Task: estimate the HISS result for V_O near the HfO₂/GaAs(001) interface (Ga-terminated GaAs) (5.7 Å into the amorphous HfO2 from interface 2, the lower cation-terminated (001) face of GaAs against HfO2, at a site bonded to 3 Hf) (remark: one site in one model; shallow levels aren't counted).
Answer: charge state with the lowest formation energy at every Fermi level in the GaAs gap 1 e